Computed values

R-3 ZnTiO3(0001) on R-3m Sb2Te2Se(0001) / r2SCAN+rVV10 / work of separation (WoS): 0.507 J/m2 / shortest interatomic distance across the interface: 2.83 Å / dipole potential step across the interface: 0.730 eV
rhombohedral bismuth telluride (0001)/rhombohedral antimony telluride (0001) interface / r2SCAN+rVV10 with HSE06 band edges / hole barrier from Bi2Te3 into Sb2Te3: -0.503 eV / electron barrier from Sb2Te3 into Bi2Te3: -0.453 eV
Fm-3m Pt(110) on Fm-3m Co2MnAl(110) / r2SCAN+rVV10 / work of separation (WoS): 4.92 J/m2 / shortest interatomic distance across the interface: 2.49 Å / contact potential difference Φ(Pt) − Φ(Co2MnAl): 0.604 eV
trigonal tellurium(10-10)/tetragonal calcium peroxide (001) interface / r2SCAN+rVV10 with HSE06 band edges / hole barrier from Te into CaO2: 1.93 eV / electron barrier from CaO2 into Te: -2.77 eV